DFT results

We ran DD-PBE0 on HSE06 geometries on nitrogen on the oxygen site in bixbyite indium oxide (charge 0, spin 1/2, about C1 symmetry, nucleus: In with 5 O at 2.10 to 2.21 Å and 1 N at 2.48 Å, 2.48 Å from the atom with the most spin) (remark: the isotropic part lacks core polarization) and found that its ¹¹⁵In isotropic hyperfine constant is -190 MHz and its b(¹¹⁵In) (A∥ = a + 2b) is 16.5 MHz.